Pt(111) on ZrSiO4(101) (zircon structure) by r²SCAN+rVV10 -> interlayer distance at the interface 2.34 Å
Cu (001)/B-type pentoxide-structured Ta2O5 (110) stack by r²SCAN+rVV10 -> interlayer distance at the interface 2.05 Å
Ta (110)/rhombohedral trifluoride-structured AlF3 (11−20) stack by r²SCAN+rVV10 -> interlayer distance at the interface 2.17 Å
Cu (111)/scheelite-structured CaWO4 (001) stack by r²SCAN+rVV10 -> interlayer distance at the interface 2.26 Å
Pt (111)/wolframite-structured InTaO4 (010) stack by r²SCAN+rVV10 -> interlayer distance at the interface 2.08 Å
Au (111)/fluorite-structured SrF2 (111) stack by r²SCAN+rVV10 -> interlayer distance at the interface 2.66 Å
Sn(100) on LiNbO3(11−20) (lithium niobate structure) by r²SCAN+rVV10 -> interlayer distance at the interface 2.31 Å
Na (110)/orthorhombic perovskite-structured YAlO3 (100) stack by r²SCAN+rVV10 -> interlayer distance at the interface 1.94 Å
Ni(111) on BaO(001) (rock salt structure) by r²SCAN+rVV10 -> interlayer distance at the interface 2.48 Å
Al (001)/rock salt-structured MgO (001) stack by r²SCAN+rVV10 -> interlayer distance at the interface 2.71 Å
Al (111)/matlockite-structured LaOCl (001) stack by r²SCAN+rVV10 -> interlayer distance at the interface 3.25 Å
Zn(0001) on Ga2O3(010) (β-gallia structure) by r²SCAN+rVV10 -> interlayer distance at the interface 2.02 Å